Computed values

According to HSE06@PBE, the (001) monoclinic AlNbO<sub>4</sub> surface (C2/m, No. 12) (film thickness 18.5 Å) has an IP of 8.13 eV.